When hexagonal diamond Si [P63/mmc] (-1.2% biaxial strain in the (11-20) plane) is calculated with DFT-r2SCAN, the energy relative to the unstrained cell is 4.193 meV/atom and the mean in-plane stress, positive in tension is -2.813 GPa.

When ZrVN2 [P3m1] (+2% biaxial strain in the (0001) plane) is calculated with DFT-r2SCAN (remark: doubtful), the energy relative to the unstrained cell is 11.07 meV/atom.